Computed values

We ran LAK on r²SCAN geometries on a Zn atom (bonded to 4 O; 2.82 Å from the defect) at interstitial H (charge +1; as a hydroxyl; nearest metals Zn at 2.4 Å, Zn at 2.5 Å, In at 2.6 Å, Ga at 2.6 Å and In at 2.7 Å) in amorphous oxide with a metal composition of In:Ga:Zn = 1:3:2 (remark: such values missed their lab check; a learned potential made the glass) and found that its ⁶⁷Zn NMR quadrupolar coupling parameter C_Q is 23.5 MHz. We ran HSE06 on a Te substitutional on O in monoclinic gallium(III) oxide (on the O site with 3 Ga neighbours at a mean 1.91 Å, net spin 1 μB at charge +1 and 0 μB at charge 0) (remark: one charge is never the lowest (negative U); such energies were too low in their lab check) and found that its vertical emission energy for radiative electron capture at charge state +1 is 1.06 eV and its vertical absorption energy for exciting an electron from the defect at charge 0 to the conduction band is 3.07 eV.